Within PBEsol, substitutional strontium on the potassium site in tetragonal KBi₂ (I4₁/amd) (+3.6% equibiaxial strain parallel to (001), Sr doping level 25%) (remark: doubtful: the k-mesh, or the interpolation on it, may be too coarse) is found to have a lattice constant c of 8.833 Å, a mean distance from the doped site to its 16 nearest neighbours of 3.953 Å and a change in volume per atom of -1.873 %. Within PBE, rhombohedral Cs₂H₆SnO₆ (R3̄) (remark: doubtful) is found to have a lattice constant c of 12.81 Å. Within PBEsol, Sn substituting for Sc in Sc2O3 (R-3c) (25% Sn) (remark: doubtful) is found to have a lattice constant c of 14.14 Å. Substitutional bromine on the tellurium site (next to 3 W) in hexagonal TaWTe₄ (P6̄m2) (-3% equibiaxial strain parallel to (0001), Br doping level 6.25%) was studied in rev-vdW-DF2 (remark: doubtful: the cells may differ in a second way, such as a distortion that only some of them made, so their differences needn't come from the stated change), where its lattice constant c equals 14.07 Å and its change in volume per atom equals -1.018 %. Within PBEsol, Co substituting for Cu in SrCu2O2 (I41/amd) (25% Co) is found to have a lattice constant c of 9.733 Å, a mean distance from the doped site to its 2 nearest neighbours of 1.780 Å and a change in volume per atom of 0.477 %. Within PBE, substitutional antimony on the sulfur site in rhombohedral GeS (R3m) (-3% equibiaxial strain parallel to (0001), Sb doping level 6.25%) (remark: doubtful) is found to have a lattice constant c of 11.33 Å. Substitutional silicon on the aluminum site in α-CuAlCl₄ (1 in every 4 substituted) was studied in PBEsol, where its lattice constant c equals 10.07 Å, its mean distance from the doped site to its 4 nearest neighbours equals 2.210 Å and its change in volume per atom equals 2.911 %. orthorhombic Pb₂ZrTiO₆ (Pmm2) was studied in PBE (remark: doubtful), where its lattice constant c equals 4.451 Å.